DFT results

We ran PET-OMAD-S (machine-learned potential) on ordered Ta₀.₅Nb₀.₅ (#221) and found that its polycrystalline shear modulus in the Voigt-Reuss-Hill approximation is 20.14 GPa, its isotropic Young's modulus in the Voigt–Reuss–Hill (VRH) scheme is 57.98 GPa and its enthalpy of mixing ΔH_mix with respect to pure Im-3m niobium and Im-3m tantalum is 2.624 meV/atom.